DFT results

[DFT-LDA] HgMg4ZnS4Se2 (space group Cm), bismuth atom occupying a sulfur lattice site (site 1 of 4), site fraction 1/8 (remark: doubtful: the moment doesn't fit the electron count, so bands are partly filled on this k-mesh): net magnetic moment of the simulation cell (spin only) = 0.900 μ_B, maximum local spin moment = 0.479 μ_B
[HSE06 hybrid DFT] Sn4Se2TeS (space group C2/m) (remark: doubtful: it includes the strain energy of another functional's geometry): Sn2SeTe–Sn2SeS mixing energy (R-3m endmembers as reference) = 14.34 meV per atom
[r2SCAN meta-GGA] CsKAgGaF6 (space group F-43m), barium atom occupying a cesium lattice site, site fraction 1/4 (remark: doubtful: the k-mesh, or the interpolation on it, may be too coarse): net magnetic moment of the simulation cell (spin only) = 0.113 μ_B, maximum local spin moment = 0.007 μ_B
[DFT (PBE)] tungsten mononitride (space group P6_3mc), (10-10) facet, 5.0 Å slab (remark: doubtful): mean density of states in a window of roughly ±0.4 eV centred on E_F = 0.788 states/eV per atom